{"formula": "4H-SiC", "case": "pair made of H in an interstitial position and a Mg atom occupying a Si lattice site, 4H polytype, charge +1, spin 1, on the quasi-cubic site of Si, about Cs symmetry, nucleus: H with 1 C at 1.09 Å, part of the defect, 4.47 Å from the atom with the most spin", "xc": "hybrid DFT (HSE06)", "¹H HFC Axx (principal value of smallest magnitude) [MHz]": -1.23, "intermediate-magnitude principal value of the ¹H hyperfine tensor [MHz]": -3.30, "¹H HFC Azz (principal value of largest magnitude) [MHz]": -3.50}
{"formula": "Si2N2O", "sg": "Cmc21", "case": "P on Si's site next to interstitial H, charge -1, spin 1/2, about C1 symmetry, nucleus: H with 1 N at 1.03 Å, part of the defect, 2.75 Å from the atom with the most spin", "xc": "hybrid DFT (HSE06)", "remark": "this charge is never the stable one", "¹H HFC Axx (principal value of smallest magnitude) [MHz]": -2.05, "intermediate-magnitude principal value of the ¹H hyperfine tensor [MHz]": -3.24, "¹H HFC Azz (principal value of largest magnitude) [MHz]": 4.64}
{"formula": "rutile TiO2", "case": "pair made of H in an interstitial position and H in an interstitial position, charge 0, spin 1, about C1 symmetry, nucleus: H with 1 O at 0.98 Å, part of the defect, 3.69 Å from the atom with the most spin", "xc": "hybrid DFT (HSE06)", "¹H HFC Axx (principal value of smallest magnitude) [MHz]": -0.38, "intermediate-magnitude principal value of the ¹H hyperfine tensor [MHz]": -0.86, "¹H HFC Azz (principal value of largest magnitude) [MHz]": 1.20}
{"formula": "GaN", "case": "pair made of H in an interstitial position and a Ga vacancy, charge -1, spin 1/2, about C1 symmetry, nucleus: H with 1 N at 1.03 Å, part of the defect, 2.76 Å from the atom with the most spin", "xc": "hybrid DFT (HSE06)", "¹H HFC Axx (principal value of smallest magnitude) [MHz]": -3.13, "intermediate-magnitude principal value of the ¹H hyperfine tensor [MHz]": -3.53, "¹H HFC Azz (principal value of largest magnitude) [MHz]": 7.89}
{"formula": "Si", "case": "pair made of H in an interstitial position and an Au substitutional, charge -1, spin 1/2, about C1 symmetry, nucleus: H with 1 Au at 1.62 Å, part of the defect, 2.62 Å from the atom with the most spin", "xc": "hybrid DFT (HSE06)", "¹H HFC Axx (principal value of smallest magnitude) [MHz]": -8.69, "intermediate-magnitude principal value of the ¹H hyperfine tensor [MHz]": -11.0, "¹H HFC Azz (principal value of largest magnitude) [MHz]": -15.1}
{"formula": "ferroelectric orthorhombic HfO2", "case": "pair made of H in an interstitial position and H in an interstitial position, charge +1, spin 1/2, about C1 symmetry, nucleus: H with 1 O at 0.97 Å and 2 Hf at 2.44 to 2.45 Å, part of the defect, 2.9 Å from the atom with the most spin", "xc": "hybrid DFT (HSE06)", "remark": "this charge is never the stable one; the electron may be partly the host's own", "¹H HFC Axx (principal value of smallest magnitude) [MHz]": -1.84, "intermediate-magnitude principal value of the ¹H hyperfine tensor [MHz]": -2.28, "¹H HFC Azz (principal value of largest magnitude) [MHz]": 4.08}
{"formula": "HfZrO4", "sg": "Pc", "case": "F on O's site next to interstitial H, polar orthorhombic phase, Hf and Zr in alternate (001) planes, charge +1, spin 1/2, on the O site with 1 Hf and 2 Zr at a mean 2.11 Å, about C1 symmetry, nucleus: H with 1 O at 0.97 Å, 1 Zr at 2.44 Å and 1 Hf at 2.47 Å, part of the defect, 4.82 Å from the atom with the most spin", "xc": "hybrid DFT (HSE06)", "remark": "this charge is never the stable one", "¹H HFC Axx (principal value of smallest magnitude) [MHz]": -0.46, "intermediate-magnitude principal value of the ¹H hyperfine tensor [MHz]": -0.60, "¹H HFC Azz (principal value of largest magnitude) [MHz]": 1.11}
{"formula": "α-quartz SiO2", "sg": "P3221", "case": "vacancy of O next to interstitial H, charge 0, spin 1/2, about C1 symmetry, nucleus: H with 1 Si at 1.45 Å, part of the defect, 2.79 Å from the atom with the most spin", "xc": "hybrid DFT (HSE06)", "remark": "this charge is never the stable one", "¹H HFC Axx (principal value of smallest magnitude) [MHz]": -0.31, "intermediate-magnitude principal value of the ¹H hyperfine tensor [MHz]": -0.51, "¹H HFC Azz (principal value of largest magnitude) [MHz]": 4.14}